Simulation summary

Crystal	Symmetry	Theory	Remark	DD-r²SCANH E_g(min. direct) − E_g(fundamental) [eV]
SrIn₂Se₂	R3̄m, No. 166	DD-r²SCANH with spin-orbit coupling	-	0.14
ZnZr(BO₃)₂	R3̄, No. 148	DD-r²SCANH with spin-orbit coupling	-	0.02
matlockite-type PbBrF	-	DD-r²SCANH with spin-orbit coupling	-	0.00
TbAgSe₂	P2₁2₁2₁, No. 19	DD-r²SCANH	4f levels left out	0.00
Sr₇W₄O₁₉	C2, No. 5	DD-r²SCANH with spin-orbit coupling	-	0.00
B1 YN	-	DD-r²SCANH with spin-orbit coupling	-	0.39
4H-CdBr₂	-	DD-r²SCANH with spin-orbit coupling	-	0.00
PbCuScS₃	Cmcm, No. 63	DD-r²SCANH with spin-orbit coupling	-	0.51
Li2PdCl6	P-31m	DD-r²SCANH with spin-orbit coupling	-	0.12
CsCuO	Cmcm, No. 63	DD-r²SCANH with spin-orbit coupling	-	0.03
Ba2RuH6	Fm-3m	DD-r²SCANH with spin-orbit coupling	-	0.23
Ba₂ZnTeO₆	Fm3̄m, No. 225	DD-r²SCANH with spin-orbit coupling	-	0.00